TaIr3 in P63/mmc by LDA -> density of states N(E) averaged over approximately E_F ± 0.2 eV 0.367 states/eV per atom